Calculated properties

[rev-vdW-DF2] the reaction RuCp2* + O* → Ru(cyclo[CCHCHCHCH])(Cp)* + OH* on Ru(0001) precovered with 10.1 O per nm², 1.59 nm² cell (remark: this method missed its lab check on clean surfaces' barriers; includes a transfer of charge that depends on the cell, and is probably overstated): reaction barrier referenced to the separately adsorbed reactants = 1.21 eV
[DFT-r2SCAN] amorphous InGaZnO4 (cooled at 270 K/ps), O atom (bonded to 1 In, 1 Ga and 1 Zn; 3.13 Å from the defect) at an O vacancy (charge +2; the missing O was bonded to 2 In and 2 Zn; nearest metals Zn at 1.6 Å, Zn at 1.9 Å, In at 2.5 Å, In at 2.6 Å and Ga at 3.0 Å) (remark: such values missed their lab check; a learned potential made the glass; includes a lasting rearrangement of the glass): oxygen-17 quadrupolar coupling C_Q = 5.72 MHz, asymmetry parameter of the nuclear quadrupole interaction = 0.21
[transition-state theory on rev-vdW-DF2//r²SCAN+rVV10] amorphous HfO2 with 6.7 OH per nm², reaction [C4H9S]* + MoO2Cl2 → Cl* + [C4H9S]MoO2Cl at a full inhibitor layer of butanethiol (bound by BuSH + OH* → C4H9S* + H2O; 3.3 per nm²), 1.19 nm² cell, gas at 10 Pa (remark: not checked against measurements; from a constrained structure, not a true saddle; in the adsorbed product the ligand only bridges to the surface; one patch of a glass that a learned potential made; the constraint may raise the top; the products lie above the transition state; with estimated vibrations): log kb (base 10, backward reaction, s⁻¹) at 400 °C = 12.7
[HSE06 (partly with r²SCAN force constants) + T-matrix and Boltzmann transport] β-Ga2O3 (C2/m), hydrogen interstitial (H_i), charge state +1, free-carrier scattering neglected, defect concentration 1 × 10²⁰ cm⁻³, directionally averaged (remark: the same calculation in r2SCAN missed its lab check on dopants that give free carriers; the defect's scattering is probably a little low; probably a little high, from the phonon mesh): reduction in lattice thermal conductivity at 300 K = 5.2 %, increase in thermal resistivity at 300 K = 3.4 m K/kW
[LAK on r²SCAN geometries] amorphous In-Ga-Zn oxide (In:Ga:Zn = 4:2:3), In atom (bonded to 6 O at 2.13 to 2.28 Å), defect-free, quenched sample 1 (remark: such values missed their lab check, which had only other elements; a learned potential made the glass): ¹¹⁵In nuclear quadrupole coupling constant (C_Q) = -119 MHz
[ωB97M-V/SMD//B3LYP-D4] the aqueous cleavage of the Si-N bond of Si(OH)3-N(SiH3)2 (a cluster model of silicon nitride) by HO2⁻ (keeping its O-O bond), 3 further explicit waters, etchant at 1 mol/L, associative path (remark: this method missed its lab check; ωB97M-V's Si-N barriers are far below those from measured etch rates): ΔG‡ at 25 °C (maximum rise in G from the reactants or any prior minimum) = 69.1 kJ mol⁻¹, log10 k (Eyring, per bond, k in s⁻¹, 25 °C, 1 M etchant) = 0.7, log k2 (Eyring, per bond, k2 in M⁻¹ s⁻¹, 25 °C, infinite dilution) = 3.7
[LAK on r²SCAN geometries] GaN:Se (P63mc, [Se] = 1.2×10²¹ cm⁻³, 2.78% of N sites), periodic neutral impurities, r2SCAN lattice of the undoped host, spin-orbit coupling neglected (remark: not checked against measurements): penetration of the Fermi level into the conduction band of the impurity-free host with as many electrons in a uniform positive background = 1.304 eV
[optB88-vdW//rev-vdW-DF2] reaction Mo(CH2CHCH2)Cp(CO)2* → MoCp(CO)2* + CH2CHCH2* on Mo(321) (remark: this method puts whole depositions too far uphill): reaction energy with each species adsorbed separately = -1.26 eV